Computed values

Compound & Symmetry & System & Functional & Remark & Result \\
\hline
antimony sulfoiodide (SbSI) & Pnma & biaxial ε_∥ = +2%, (001) plane & PBE+D3(BJ) & - & longest Sb bond length in the first coordination shell 2.705 Å; strain along the (001) plane normal -1.561 % \\
AsBInP & P-4m2 & - & PBE & doubtful & D(E) averaged from about 0.2 eV below to about 0.2 eV above E_F 0.084 states/eV per atom \\
Ta2Mo3Co3 & Amm2 & - & PBE & - & density ρ 11.83 g/cm3; ⟨d_NN⟩ 2.580 Å; a-axis lattice constant 4.379 Å; lattice parameter b 5.211 Å; unit-cell parameter c 10.17 Å; mean distance between the tantalum site and the 12 closest atoms 2.773 Å \\
H6HfPb & C2/m & - & LDA & - & mean distance between the lead site and the 8 closest atoms 2.361 Å \\
CoNi2Pd3 & Amm2 & biaxially strained by +3% in the (001) plane, cell otherwise fixed & PBEsol & - & net spin moment 0.74 μB/atom \\
ordered CsI0.5Br0.5 & Fm-3m & - & PBEsol0 & - & calculated band gap 5.84 eV \\
ordered In0.5Al0.5Sb & P-4m2 & biaxial ε_∥ = +1%, (110) plane & revPBE & - & hole effective mass (harmonic mean over directions) 0.079 mₑ \\
Au2CuSn3 & C2/m & - & PET-MAD-S 1.6 (machine-learned potential) & - & ΔH_f -0.08 eV per atom \\
ordered W0.5Mo0.5 & Cmmm & biaxial ε_∥ = -3.6%, (001) plane & PBE & without LO-TO splitting & highest phonon wavenumber at q = 0 (without LO–TO splitting) 242 cm^-1 \\
Al3As8B5 & P3m1 & - & PBE+D3(BJ) & - & atomic volume 16.4 Å^3/atom \\
O2SnSr & - & nanosheet & MACE-MPA-0 (machine-learned potential) & - & average in-plane Young's modulus of the sheet 30.33 N/m \\
As2Ga2InP & P3m1 & +3% [11-20] uniaxial strain, lateral dimensions fixed & PET-OMat-S (machine-learned potential) & - & lowest zone-center optical phonon frequency (negative if imaginary) 45.45 cm^-1 \\